Computed values

compound	space group	system	theory	remark	result	measured
HgRuO₄	P2/c	-	Boltzmann equation in r²SCAN+rVV10	-	mean relative phonon linewidth at room temperature (r2SCAN) 2.6 %	-
Sc₂Si₂O₇ (scandium pyrosilicate)	P1̄	(001) face	DFT-r2SCAN	-	surface formation energy 0.74 J/m²	-
Sr6Y2Al4O15	C2	-	DFT-r2SCAN	-	formation energy from the elements -3.35 eV atom⁻¹	-
V₃Cr₂B₆	Cmmm	-	DFT-PBEsol	-	K_0 305 GPa	-
Hf4GaGe	P4/mcc	spin-orbit: if heavy	the bands' velocities (r²SCAN, with PBEsol's spin-orbit correction)	-	plasma energy ħω_p calculated with r2SCAN, including any SOC shift 3.50 eV	-
Mo₂C (molybdenum hemicarbide)	P3̄1m	-	r²SCAN+rVV10	-	calculated density 9.12 g/cm³; energy relative to competing phases 19 meV/atom; cohesion energy 6.70 eV atom⁻¹; total density of states (TDOS) at E_F 0.63 per eV per atom	Mo2C (phase not stated): density = 9.2 g/cm³ (X-ray (theoretical) density); Mo2C (β, hexagonal, P63/mmc): cohesive energy = 7.18 eV per atom (atomization energy from thermochemical data at 298 K)
In₃HfO₆	R3̄	-	DFT-r2SCAN	-	formation energy from the elements -2.20 eV atom⁻¹	-
Na₃AlP₂	Ibam	-	derived from AMSET without the carriers' screening of phonons (r²SCAN's bands fitted to HSE06's, with spin-orbit coupling), and from the phonons' Boltzmann equation (r²SCAN)	-	ZT_max (p-type, T = 600 K, κ_ph scaled from 300 K) 0.411	-
(110) Tc₂Al surface	I4/mmm	-	DFT-PBEsol	-	electron work function 4.71 eV	-
Hg₂SiF₅	Cm	-	r²SCAN+rVV10	-	unscreened plasma frequency along b 0.29 eV; c-axis plasma energy ħω_p 1.68 eV; intraband plasma frequency maximised over crystal directions 6.03 eV	-
Na₄CuO₃	Cc	-	r²SCAN+U	-	modulus of rigidity 18 GPa; Young modulus 48 GPa	-
Dy2Ti2O7	Fd-3m	-	DFT-r2SCAN	4f levels left out	computed bandgap energy 3.27 eV	-
CuZn2AlSe4	I-42m	-	AMSET (on r²SCAN's bands)	-	μ_n (photodiode) 506.7 cm²/Vs; hole drift mobility in the photodiode 30.3 cm²/Vs	-
rock-salt magnesium selenide	Fm3̄m	-	AMSET without the carriers' screening of phonons (r²SCAN's bands fitted to HSE06's, with spin-orbit coupling)	-	polar optical phonon (POP) fraction of intrinsic electron scattering at 900 K 98 %; AMSET peak σS² along the most favourable axis divided by σS² along the least favourable axis at equal n-type doping and 900 K 1.0; maximum n-type power factor along the best axis at 900 K (AMSET) 9.9 μW/(cm K²); electrical conductivity σ calculated with AMSET for 10¹⁹ cm⁻³ electron doping at 900 K 25 S/cm; AMSET-calculated mobility at 900 K for an electron concentration of 10¹⁹ cm⁻³ 16 cm²/Vs	-
Rb₂Li₂GeO₄	P1̄	-	DFT-r2SCAN	-	calculated density 3.96 g/cm³; energy relative to competing phases -29 meV/atom; cohesion energy 4.20 eV atom⁻¹	-
GdTiTaO₆ (gadolinium titanium tantalate)	P312	temperature: 300	DFT-HSE06	without scattering by spins	largest principal value of the lattice thermal conductivity tensor at room temperature (HSE06, phonon BTE) 3.40 W/(m K); average lattice thermal conductivity without isotope scattering at room temperature from the Boltzmann transport equation using HSE06 3.05 W/(m K); κ_ph(300 K) along a from HSE06 Boltzmann transport calculations 3.40 W/(m K); lattice thermal conductivity κ_b at room temperature from HSE06 BTE calculations 3.40 W/(m K); phonon thermal conductivity along c at room temperature from Boltzmann transport calculations with the HSE06 hybrid functional 2.32 W/(m K)	-
Y₄Pd₃Al₁₆	P4/mmm	-	r²SCAN, from the optical spectrum	-	Drude plasma energy ħω_p 3.07 eV	-
YScV₂O₈	I4̄m2	-	DFT-HSE06	-	computed direct gap E_g^dir 4.31 eV	-
Ca₅Sb₂Te₂	Cmce	-	DFT-HSE06	-	computed bandgap energy 1.31 eV	-
MnCo₇	Fm3̄m	-	DFT-r2SCAN	-	formation energy from the elements 0.00 eV atom⁻¹	-
Sc₂AsSe	I4₁/amd	-	DFT-r2SCAN	-	lowest of the three principal plasma energies 3.62 eV; intermediate-to-maximum principal plasma frequency ratio 1; fraction of incident solar radiation absorbed by a flat surface 58 %; visible light transmission (VLT) at 10 nm film thickness 53 %; plasmonic FOM (−Re ε/Im ε) at 633 nm 0.00; reflectance at 633 nm 26 %	-
Sr₄GaSi₃	Pmm2	-	DFT-PBEsol	-	atomic volume 27.6 Å^3/atom	-
cation-ordered orthorhombic zinc titanium nitride	-	-	Boltzmann equation in the hybrid HSE06	-	wave-like tunneling fraction of κ_L at room temperature from the Boltzmann transport equation with HSE06 0.92 %; ratio of maximum to minimum directional lattice thermal conductivity at room temperature from the Boltzmann transport equation with HSE06 1.03; phonon thermal conductivity κ_ph in the direction where it is lowest, from the Boltzmann equation with HSE06 at room temperature 24.63 W/(m K); mean fractional phonon linewidth ⟨Γ/ω⟩ at room temperature from HSE06 1.2 %; HSE06-BTE ⟨κ_l⟩ at room temperature 24.95 W/(m K)	-
Cu2ZnIn2S5	Cm	-	DFT-r2SCAN	-	max. principal κ_L (300 K, BTE, r2SCAN) 8.81 W/(m K)	-
ZrSi₂O₆	C2/c	-	DFT-r2SCAN	-	lattice thermal conductivity along the a axis at room temperature from the Boltzmann transport equation with r2SCAN 8.07 W/(m K); r2SCAN lattice thermal conductivity κ_L in the b direction at room temperature from the phonon Boltzmann equation 8.11 W/(m K); phonon thermal conductivity along the c axis at room temperature from r2SCAN Boltzmann transport calculations 12.19 W/(m K); phonon mean free path at which the normalized cumulative κ_L reaches 0.5 (BTE with r2SCAN, T = 300 K) 41.1 nm; directionally averaged lattice thermal conductivity κ_l at room temperature for a monoisotopic composition (Peierls–Boltzmann equation, r2SCAN) 9.31 W/(m K); τ_4ph⁻¹/τ_tot⁻¹ for heat-carrying modes (r2SCAN-BTE, T = 300 K) 13.6 %	-
(100) cubic pyrochlore calcium pyrotantalate surface	-	-	DFT-r2SCAN	-	surface formation energy 1.66 J/m²	-
Zn4TeSe3	I-42m	-	r²SCAN+rVV10	-	K_0 63 GPa	-
CaNiRuB₂	Fdd2	-	DFT-r2SCAN	-	modulus of rigidity 61 GPa; Young modulus 161 GPa	-
Ag₂CdSnSe₃S	Cm	-	r²SCAN+rVV10, harmonic	-	lowest zone-centre optical mode frequency calculated with r2SCAN (negative if imaginary) 23 cm⁻¹; maximum Γ-point phonon frequency ω_max (r²SCAN, no non-analytic term correction) 321 cm⁻¹; lowest wavenumber of the cell-doubling phonons calculated with r2SCAN (negative if imaginary) -6 cm⁻¹; highest frequency in the r²SCAN phonon dispersion 329 cm⁻¹	-
pyrite-type CdS₂	-	-	r²SCAN+rVV10	-	formation energy from the elements -0.50 eV atom⁻¹	-
(210) Hf₂Sb₃Te surface	Pnnm	-	r²SCAN+rVV10	-	electron work function 4.30 eV	-
CaSnGeO₅	P1̄	temperature: 300, mass of: Sn, mass: 72.6	Boltzmann equation in r²SCAN, with Sn's mass set to 72.6	-	r2SCAN Boltzmann-transport lattice thermal conductivity κ_lat at room temperature, averaged over x, y and z, with the mass of one element artificially changed 3.25 W/(m K); r2SCAN Boltzmann-transport lattice thermal conductivity κ_l along the best-conducting direction at room temperature after mass substitution on one element 3.71 W/(m K); lattice thermal conductivity along the least conductive direction at room temperature (BTE, r2SCAN, one element's atomic mass modified) 2.50 W/(m K); r2SCAN-BTE phonon thermal conductivity anisotropy factor (highest/lowest direction) at room temperature after changing the atomic mass of one element 1.48; orientationally averaged lattice thermal conductivity κ_l at room temperature with monoisotopic elements and mass substitution on one species (Peierls–Boltzmann equation, r2SCAN) 3.27 W/(m K); mean phonon Γ/ω at room temperature (r2SCAN BTE, atomic mass of one species altered) 3.43 %	-